CaZn2GaAl in #44, same cell size and shape as LaZn2GaAl; DFT-r2SCAN; bulk resistivity at room temperature: 12.4 uOhm cm
WC-type MoP; DFT-PBEsol; bulk resistivity at room temperature: 10.2 uOhm cm